{"formula": "shcherbinaite (vanadium pentoxide)", "case": "(100) facet, 7.1 Å thick film", "xc": "r2SCAN", "surface energy σ [J/m2]": 0.5}
{"formula": "O5Ru2(001)", "sg": "C2/m, no. 12", "case": "9.7 Å thick film", "xc": "HSE06", "remark": "doubtful: it includes the strain energy of another functional's geometry", "surface energy σ [J/m2]": 0.4}
{"formula": "MnSiSr(100)", "sg": "P4/nmm, no. 129", "case": "5.9 Å thick film", "xc": "PBEsol", "surface energy σ [J/m2]": 1.2}
{"formula": "MgNbPt2(110)", "sg": "P4/mmm, no. 123", "case": "8.1 Å thick film", "xc": "HSE06", "remark": "doubtful: it includes the strain energy of another functional's geometry", "surface energy σ [J/m2]": 2.1}
{"formula": "AgAuCaSr(110)", "sg": "F-43m, no. 216", "case": "5.2 Å thick film", "xc": "MS0", "remark": "doubtful: it includes the strain energy of another functional's geometry", "surface energy σ [J/m2]": 0.5}
{"formula": "C3Mo4(11-20)", "sg": "R3m, no. 160", "case": "6.0 Å thick film", "xc": "HSE12", "remark": "doubtful: it includes the strain energy of another functional's geometry", "surface energy σ [J/m2]": 2.7}
{"formula": "ScHfNi", "sg": "Pnma", "case": "(001) surface, 11.4 Å film", "xc": "PBEsol", "surface energy σ [J/m2]": 1.9}
{"formula": "ordered Cd0.5Zn0.5S0.75Se0.25(11-20)", "sg": "R3m, no. 160", "case": "10.0 Å thick film", "xc": "r2SCAN", "surface energy σ [J/m2]": 0.4}
{"formula": "TaPd5Zn4", "sg": "P4/mmm", "case": "(110) surface, 8.0 Å film", "xc": "r2SCAN+SOC", "remark": "doubtful: it includes the strain energy of another functional's geometry", "surface energy σ [J/m2]": 1.7}
{"formula": "Pt2NiCu3", "sg": "I41/amd", "case": "(001) surface, 22.0 Å film", "xc": "MACE-MPA-0 (machine-learned potential)", "surface energy σ [J/m2]": 1.5}
{"formula": "AgMg4Sc3(110)", "sg": "P4/mmm, no. 123", "case": "12.3 Å thick film", "xc": "HSE06", "remark": "doubtful: it includes the strain energy of another functional's geometry", "surface energy σ [J/m2]": 1.1}
{"formula": "FePPd(100)", "sg": "P4/nmm, no. 129", "case": "10.8 Å thick film", "xc": "rev-vdW-DF2", "remark": "doubtful: it includes the strain energy of another functional's geometry", "surface energy σ [J/m2]": 2.0}
{"formula": "AsIrTe(100)", "sg": "P2_1/c, no. 14", "case": "12.4 Å thick film", "xc": "HISS+SOC", "remark": "doubtful: it includes the strain energy of another functional's geometry", "surface energy σ [J/m2]": 0.9}
{"formula": "ZrW4Mo5", "sg": "P4/mmm", "case": "(101) surface, 12.4 Å film", "xc": "HISS", "remark": "doubtful: it includes the strain energy of another functional's geometry", "surface energy σ [J/m2]": 3.8}
{"formula": "Pd4Sb2Y(001)", "sg": "P4_2/mnm, no. 136", "case": "6.5 Å thick film", "xc": "PBEsol", "surface energy σ [J/m2]": 1.3}
{"formula": "CuNb5Pt4(110)", "sg": "P4/mmm, no. 123", "case": "5.9 Å thick film", "xc": "SG4", "remark": "doubtful: it includes the strain energy of another functional's geometry", "surface energy σ [J/m2]": 2.6}